Simulation summary

## Al(001)/Si(001) contact with an interfacial Cl interstitial, 2D concentration of 1.69×10¹⁴ atoms per cm²
r2SCAN results
remark: the contact is strongly strained; a lone dopant may differ; an idealized interface; this method failed its lab check
partitioning energy (bulk Al minus bulk Si): -1.07 eV

## As_Si at the ScSi(010)/Si(001) interface, 2D concentration of 1.69×10¹⁴ atoms per cm²
HSE06 results
remark: a lone dopant may differ; an idealized interface; the same calculation in r2SCAN failed its lab check
solute partitioning energy from silicon into ScSi: -1.18 eV

## Bi in place of Ge or Si at the interface of C49-TiSi2(010) on Si0.5Ge0.5(001), 1.62×10¹⁴ per cm²
r2SCAN results
remark: the reference site may not be converged; a lone dopant may differ; an idealized interface; this method failed its lab check
ΔE(Si$_{0.5}$Ge$_{0.5}$ → C49-TiSi$_2$) for the dopant, bulk to bulk: 1.42 eV

## interstitial chlorine segregated at the WSi$_2$(110)/Si(111) interface, 2D concentration of 1.95×10¹⁴ atoms per cm²
HSE06 results
remark: another sort of site lies lower; the contact is strongly strained; a lone dopant may differ; an idealized interface; the same calculation in r2SCAN failed its lab check
solute partitioning energy from silicon into WSi$_2$: 7.28 eV